r²SCAN predicts that Ca5S4Se in C2/m (+2.25% shear strain between [001] and [010]) has a mh* (harmonic average over directions) of 0.553 m_0, an elastic strain energy of 1.802 meV atom⁻¹ and a σ_shear of 1.080 GPa.
HSEsol gives Sr₂Ge₃Se₈ in #12 a calculated minimum direct energy gap of 0.528 eV.
PET-OMAD-S (machine-learned potential) predicts that ZnBe₂S₂Se in #21 has a frequency of the lowest Γ-point optical mode (negative values denote imaginary frequencies) of 61.59 1/cm.
GW (G0W0 from PBEsol) predicts that CsAgS₃ in #15 has a calculated band-gap energy of 2.75 eV.
PBEsol predicts that Ba2ScFeO6 in P4/mmm (spins parallel) has a total magnetic moment per atom of 0.33 μB per atom.
HSE06 predicts that V3PO7 in R3m (spins up-up-down) has a total magnetic moment per atom of 0.18 μB per atom.
rSCAN gives V₂MoAl in #131 a density of states within about 0.2 eV of the Fermi energy of 1.382 states/eV per atom.
MACE-MPA-0+D3(BJ) (machine-learned potential) predicts that HfZrMoTiO₈ in #16 (+0.8% [010] uniaxial strain) has an elastic strain energy of 0.613 meV atom⁻¹ and an axial stress under uniaxial loading (tensile positive) of 2.213 GPa.
HSE06+D3 predicts that C20H14N2 in P-1 (at 3 GPa) has a calculated minimum direct energy gap of 2.832 eV and a mh* (harmonic average over directions) of 2.345 m_0.
r²SCAN gives Ca4RhAl3 in Pmm2 (on the lattice of Ca4RhGa3) an average nearest-neighbor distance of 2.798 Å and a mean Al-site bond distance (CN = 2) of 2.538 Å.
SevenNet-l3i5 (machine-learned potential) gives BaPbCoGe₂ in #107 a frequency of the lowest Γ-point optical mode (negative values denote imaginary frequencies) of 55.61 1/cm.
LDA predicts that rock-salt SnTe in Fm-3m (+1% uniaxial strain along [111]) has an elastic strain energy of 0.396 meV atom⁻¹ and an axial stress under uniaxial loading (tensile positive) of 0.344 GPa.
LDA gives K2SrNb2O7 in I4/mmm (remark: doubtful: it includes the strain energy of another functional's geometry) a formation enthalpy of -2.99 eV/atom.
PBEsol+SOC predicts that URh₂Ge₂ in #139 (+1.6% [100] uniaxial strain) has a total magnetic moment per atom of 0.00 μB per atom.
SCAN+rVV10 predicts that Al in #205 (remark: doubtful) has a density of states within about 0.2 eV of the Fermi energy of 0.398 states/eV per atom.
LDA gives PtAgSn₆ in #148 a calculated band-gap energy of 0.00 eV.